We ran HSE06 on r2SCAN geometries on a Zn atom (bonded to 4 O at 1.90 to 2.04 Å) in low-density amorphous InGaZnO₄ (5.53 g/cm³) (undefected host, quenched structure no. 1) (remark: such values missed their lab check; a learned potential made the glass) and found that its quadrupole coupling C_Q of ⁶⁷Zn is -21.0 MHz.